{"compound": "TiN/Al0.67Sc0.33N/TiN stack in short circuit ((0001)-oriented wurtzite film, Ti-terminated (111) electrodes)", "system": "8 cation planes thick, ordered alloy with zigzag chains of the rarer cation, rock-salt TiN strained to fit the film, abrupt single-domain model, polarized from bottom to top, with one N moved from the film's outermost layer into the electrode at the top interface, one per 55 Å², neutral cell", "method": "r²SCAN+rVV10", "remark": "not checked against measurements; the electrode is strained by up to 5.6%", "vacancy–Sc NN distance in the optimized structure [Å]": 2.28, "vacancy–Al NN distance in the optimized structure [Å]": 1.95, "post-relaxation distance between the moved N and the closest Ti [Å]": 1.90, "distance from the moved N to the nearest N (after relaxation) [Å]": 1.30}